Simulation summary

r2SCAN gives a periodically ordered alloy containing 1 O_Ge per 16 Ge lattice sites in Ge (Fd-3m) (charge-neutral Ge15O supercell, space group Imm2, [111] tensile loading, all other stresses zero) (remark: the cell distorts with no load, and only one orientation of that was followed) a bond length d of the most stretched Ge–Ge pair at a tensile strain of 0% of 2.461 Å, a bond length d of the most stretched Ge–Ge pair at a tensile strain of 1% of 2.478 Å, a bond length d of the most stretched Ge–Ge pair at a tensile strain of 2.5% of 2.503 Å, a bond length d of the most stretched Ge–Ge pair at a tensile strain of 5% of 2.549 Å, a bond length d of the most stretched Ge–Ge pair at a tensile strain of 7.5% of 2.601 Å and a bond length d of the most stretched Ge–Ge pair at a tensile strain of 10% of 2.660 Å.